Computed values

r2SCAN+rVV10 run on PbP2S6 in R3, rhombohedral finished: volume per atom = 23.3 Å³ per atom